Computed values

formula & space group & case & method & remark & result \\
\hline
reaction Zn(C2H5)2(g) + 1/4 [CuCl]4(g) → Cu(s) + Zn(C2H5)Cl(g) + 1/2 C2H4(g) + 1/2 C2H6(g) & - & - & optB88-vdW//rev-vdW-DF2 & this method missed its lab check, putting depositions too far uphill & reaction energy (electronic) -1.07 eV; reaction free energy at 200 °C with each gas at 1 bar -1.51 eV; reaction free energy at 300 °C with each gas at 1 bar -1.60 eV; reaction free energy at 400 °C with each gas at 1 bar -1.69 eV \\
monoclinic (P21/c) ZrO2 with Ge on 3.12% of the cation sites and Ce on 3.12% of the cation sites & - & stress-free, one quasi-random Zr30GeCeO64 cell & HSE06 & not checked against measurements & shortest lattice parameter of the pseudocubic cell 5.154 Å; intermediate pseudocubic lattice constant 5.176 Å; largest pseudocubic lattice parameter 5.356 Å \\
In-Ga-Zn oxide (amorphous, 1:1:4 metal atomic ratio) & - & O atom (bonded to 1 In, 1 Ga and 2 Zn; 2.82 Å from the defect) at an O vacancy holding one H (charge -1; as H on metal; the missing O was bonded to 1 Ga and 2 Zn; nearest metals Ga at 1.6 Å, Zn at 1.7 Å, Zn at 2.3 Å, Zn at 3.1 Å and Zn at 3.2 Å) & HSE06 on r2SCAN geometries & such values missed their lab check; a learned potential made the glass; metals trap two of the electrons, and in HSE06 such forms are almost never as stable as charge +1; the sign means little, as η is near 1 & C_Q(¹⁷O) -2.71 MHz \\
TiN(111) covered by 2/3 ML O + 1/3 ML OH, both on the N sites that continue the bulk lattice & - & N atom (in C12H35HfN4; bonded to H, 2 C and Hf; donating an H bond to O; one of 3 alike) of reacted Hf(NEtMe)4 (turned into C12H35HfN4 (with H3 from the slab, on O)), surface coverage 0.62 nm⁻² & r2SCAN+rVV10 & an idealized termination; other products may be lower & length of the N–H bond 1.10 Å; minimum N–C bond length 1.48 Å; max. N-C bond distance 1.50 Å; length of the N–Hf bond 2.20 Å; d(H···O) of the donated H-bond 1.41 Å; height z (z = 0 at the top heavy atom of the adsorbate-free surface) 2.3 Å \\
zinc blende GaAs & - & S-on-As substitution next to a N-on-As substitution (S$_{As}$–N$_{As}$), charge 0, spin 1/2, about Cs symmetry, nucleus: Ga with 1 S at 2.42 Å and 3 As at 2.44 to 2.45 Å, 4.46 Å from the atom with the most spin & HSE06 & this charge is never the stable one; probably depends on the cell's size; rough, as it's sensitive to the k-mesh; the isotropic part lacks core polarization & ⁶⁹Ga principal hyperfine coupling constant (smallest in magnitude) 164 MHz; ⁶⁹Ga principal hyperfine coupling constant (second largest in magnitude) 166 MHz; largest-magnitude principal value of the ⁶⁹Ga hyperfine tensor 182 MHz \\
Ru(0001), with a quarter layer of O in hcp hollows (2×2) & - & gain peak (mostly the antisymmetric deformation of CH3 bonded to In) in the infrared difference spectrum (after less before, reacting groups only, field normal to the surface, 20 cm-1 line width) of the step InMe3 → InMe2* + Me*, A$_{cell}$ = 1.0 nm² & r2SCAN+rVV10 & not checked against measurements; the product may have lower forms & per-cell gain in infrared absorption intensity, given as that of one equally tall line 1.1 km/mol \\
amorphous oxide of In and Zn in the atomic ratio 1:2 & - & In atom (bonded to 5 O; 2.51 Å from the defect) at interstitial H (charge -1; as a hydroxyl; nearest metals Zn at 2.4 Å, Zn at 2.4 Å, Zn at 2.4 Å, Zn at 2.4 Å and In at 2.5 Å) & LAK on r2SCAN geometries & such values missed their lab check, which had only other elements; a learned potential made the glass; it may ionize in a larger cell; metals trap two of the electrons, and in HSE06 such forms are almost never as stable as charge +1 & quadrupole coupling constant C_Q of ¹¹⁵In 307 MHz \\
an O vacancy near the interface of SiO2 on the polar faces of Al0.25Ga0.75N & - & 5.6 Å into the amorphous SiO2 from interface 1, the metal face, (0001), of Al0.25Ga0.75N against SiO2, at a site bonded to 2 Si & HISS & one site in one model; shallow levels aren't counted & preferred charge state in the p-type limit (Fermi level at the Al$_{0.25}$Ga$_{0.75}$N VBM) 2 e; equilibrium charge state with E$_{F}$ at the conduction band edge of Al$_{0.25}$Ga$_{0.75}$N 0.00 e \\
amorphous oxide of In and Ga in the atomic ratio 2:1 & - & In atom (bonded to 5 O and 1 H; to 6 O without the defect; 2.08 Å from the defect) at an O vacancy holding one H (charge +1; as H on metal; the missing O was bonded to 4 In; nearest metals In at 2.1 Å, In at 2.1 Å, In at 2.4 Å, In at 2.5 Å and Ga at 3.4 Å) & r²SCAN & such values missed their lab check, which had only other elements; a learned potential made the glass & quadrupole coupling constant C_Q of ¹¹⁵In -262 MHz; asymmetry parameter of the nuclear quadrupole interaction 0.38 \\
BAs & F$\bar{4}$3m & Fe substituting for B at the B core of a 30° Shockley partial, Burgers vector 1/6⟨112⟩, line along ⟨110⟩, glide plane (111), core structure: glide set, with its core atoms paired along the line, one defect per 13.5 Å of line & HSE06 on r2SCAN geometries & the same calculation in r2SCAN missed its lab check in Si & binding energy to the dislocation (positive = attractive) at a Fermi level 0.12 eV above the VBM 1.39 eV; binding energy to the dislocation (positive = attractive) at a Fermi level 1.16 eV above the VBM 0.74 eV \\
quartz (SiO$_{2}$) & P3$_{2}$21 & S-on-O substitution next to a Mg-on-Si substitution (S$_{O}$–Mg$_{Si}$), minimum-energy configuration at every charge state & HSE06 & the supercell may bias an open shell's anisotropy; not checked against measurements & hydrostatic strain-induced shift in formation energy for charge state q = -1 at ΔV/V = -1.5%, with E$_{F}$ at the valence band maximum 82 meV; hydrostatic strain-induced shift in formation energy for charge state q = -1 at ΔV/V = +1.5%, with E$_{F}$ at the valence band maximum -81 meV; formation energy at -2% (001) biaxial strain relative to the unstrained crystal, charge state -1, Fermi level at the valence band maximum 260 meV; formation energy at +2% (001) biaxial strain relative to the unstrained crystal, charge state -1, Fermi level at the valence band maximum -248 meV; ΔE$_{form}$ (-1% strain, uniaxial stress ∥ [100], q = -1, E$_{F}$ at VBM, most stable orientation) -2 meV; ΔE$_{form}$ (+1% strain, uniaxial stress ∥ [100], q = -1, E$_{F}$ at VBM, most stable orientation) -111 meV \\
half-cell reaction [WOF$_{5}$]⁻(aq) + H⁺(aq) + e⁻ ⇌ [WF$_{5}$(OH)]⁻(aq) & - & - & ωB97M-V/SMD//B3LYP-D4 with no outer waters & this method missed its lab check; the method's mean absolute error on like measurements is 0.49 V & standard reduction potential vs. SHE -0.44 V \\
β-Ga$_{2}$O$_{3}$ & C2/m & vanadium-on-Ga substitution, Ga sublattice position coordinated by 4 O atoms, mean separation 1.84 Å, total spin magnetization 0 μB (charge state +2), 1 μB (charge state +1), metastable state of the +1 defect & HISS + one-dimensional multiphonon theory with HSE06 coupling & the host also self-traps holes; the repulsion is overstated; such values missed their lab check badly, and real capture can be far faster & hole-capture cross section of the +1 charge state at 300 K, direct multiphonon process 9.2e-22 cm² \\
a single Ti adatom at a close-packed step of W(110) & - & - & transition-state theory on r2SCAN+rVV10 & this method missed its lab check on barriers; the slab's magnetism may be an artefact; the prefactor is assumed, and may be tenfold off & step-down rate per path via exchange with a step-edge atom at 25 °C 2e-19 s⁻¹; step-down rate per path via exchange with a step-edge atom at 100 °C 3.8e-13 s⁻¹; step-down rate per path via exchange with a step-edge atom at 250 °C 5.3e-06 s⁻¹; step-down rate per path via exchange with a step-edge atom at 400 °C 0.049 s⁻¹ \\
Zr$_{4}$Al$_{3}$ & P6/mmm & randomly located aluminum vacancy defects (V_Al), c = 6.2/100 per lattice site, or 14% relative to Al sites only, static ions, directional average & LDA + Kubo-Greenwood on PBEsol geometries & - & residual electrical resistivity 60.9 uOhm cm; ρ$_{res}$/c (c = defect concentration) 9.8 μΩ cm per % of sites \\
intermediate in the aqueous oxidation of the Si-Si bond of Si(OH)F-Si on an edge of a ten-atom cage cut from silicon and capped with H, as on a (100) face (a cluster model of silicon) by H2O2 with HCl & - & 3 further explicit waters, etchant at 1 mol/L, its parts already together, multistep oxidation; at this point: adduct & B3LYP-D4/C-PCM & - & Si-Si bond distance (bond to the leaving group) 2.365 Å \\
galena (PbS) & - & Cr-on-Pb substitution (Cr$_{Pb}$) & r2SCAN+rVV10 & - & unpaired-spin count for q = +1 3; unpaired-spin count for q = 0 4; local magnetic moment on the Cr atom in charge state +1, within its PAW sphere 2.82 μB; local magnetic moment on the Cr atom in charge state 0, within its PAW sphere 3.41 μB \\
H$_{2}$* → 2 H* on Al/Rh-terminated RhAl(110) with 8.9 CH$_{3}$ per nm² preadsorbed & - & lateral cell area: 1.01 nm² & harmonic transition-state theory on optB88-vdW//rev-vdW-DF2 & the same calculation in rev-vdW-DF2 missed its lab check on clean surfaces' barriers; getting through the layer probably has a higher barrier & log₁₀ of the forward rate constant k$_{f}$ (s⁻¹) at 200 °C 7.1; log₁₀ of the forward rate constant k$_{f}$ (s⁻¹) at 300 °C 7.5; log₁₀ of the forward rate constant k$_{f}$ (s⁻¹) at 400 °C 7.9; log10 of the reverse rate coefficient in s⁻¹ per surface site at 300 °C, for unit coverages of the reacting species 11.1; decadic logarithm of the reactive sticking coefficient at 300 °C in the absence of blocking by the layer -4.0 \\
In-Ga-Zn oxide (amorphous, 2:1:3 metal atomic ratio) & - & Zn atom (neighbours O at 1.89, 1.93, 2.10 and 2.12 Å; nearest metal Zn at 2.89 Å; 2.23 Å from the defect) at an O vacancy holding one H (charge 0; as H on metal; the missing O was bonded to 1 In and 2 Zn; nearest metals Zn at 1.9 Å, In at 2.2 Å, Zn at 2.2 Å, In at 2.8 Å and Zn at 3.1 Å) & r²SCAN & not checked against measurements; a learned potential made the glass; it may ionize in a larger cell; the isotropic part lacks core polarization; this form is never the stable one in HSE06 & Fermi contact term a$_{iso}$ for ⁶⁷Zn 15.9 MHz; smallest-magnitude principal value of the ⁶⁷Zn hyperfine tensor 8.5 MHz; ⁶⁷Zn hyperfine tensor eigenvalue of second-largest magnitude 14.3 MHz; largest-magnitude ⁶⁷Zn A-tensor principal component 24.8 MHz \\
gas-phase dissociative electron attachment e⁻ + TaF4(SMe) → TaF4 + SMe⁻ & - & - & CCSD(T)//ωB97X-D3(BJ) & not checked against measurements & reaction threshold energy from thermochemistry at 0 K 1.48 eV \\
amorphous Ga-Zn oxide (Ga:Zn = 1:5) & - & Zn atom (bonded to 4 O; to 5 O without the defect; 2.38 Å from the defect) at an O vacancy holding one H (charge -1; as H on metal; the missing O was bonded to 5 Zn; nearest metals Zn at 2.0 Å, Zn at 2.0 Å, Zn at 2.2 Å, Zn at 2.4 Å and Zn at 2.5 Å) & r²SCAN & such values missed their lab check; a learned potential made the glass; it may ionize in a larger cell; metals trap two of the electrons, and in HSE06 such forms are almost never as stable as charge +1 & C_Q (e²qQ/h) of ⁶⁷Zn -19.9 MHz; asymmetry parameter of the nuclear quadrupole interaction 0.71 \\
C/O co-substituted wurtzite-type AlN with anion fractions x_C = 4.17% and x_O = 4.17% & - & lowest unconstrained ferroelectric switching pathway identified for 48 f.u., Al$_{48}$C$_{2}$N$_{44}$O$_{2}$ supercell, zero external stress & HSE06 on r2SCAN+rVV10 geometries & - & computed energy band gap (at the transition state) 4.58 eV \\
protolytic elimination of HI from MoI$_{4}$ + HCl to form MoClI$_{3}$ in the gas phase & - & - & ωB97X-D3(BJ) & - & change in entropy from reactants to products at 298 K and 1 bar 18.3 J/(mol K); ZPE contribution to the enthalpy of reaction -2.1 kJ/mol \\
CuAu-I ordered In$_{0.5}$Ga$_{0.5}$As & P$\bar{4}$m2 & Y-on-Ga substitution (Y$_{Ga}$), ordered alloy, lowest-energy configuration for each charge state & HSE06 & not checked against measurements & formation energy change ΔE$_{form}$ of the defect in charge state 0 for a -1.5% hydrostatic change in cell volume 129 meV; formation energy change ΔE$_{form}$ of the defect in charge state 0 for a +1.5% hydrostatic change in cell volume -124 meV; formation energy at -2% (001) biaxial strain relative to the unstrained crystal, q = 0 228 meV; formation energy at +2% (001) biaxial strain relative to the unstrained crystal, q = 0 -239 meV; ΔE$_{form}$(-1% strain, uniaxial stress ∥ [100], tetragonal cell, q = 0) 55 meV; ΔE$_{form}$(+1% strain, uniaxial stress ∥ [100], tetragonal cell, q = 0) -60 meV \\